Calculated properties

We ran DFT (r2SCAN) on Ni$_{4}$Co$_{3}$ in I4/mmm and found that its CIELAB lightness is 84, its CIELAB a* is 1, its b* is -2 and its CIELAB chroma C* is 2.
When In$_{3}$Au$_{4}$ in I4/mmm is calculated with DFT (r2SCAN), the nearest-neighbour Au–In distance is 2.68 Å.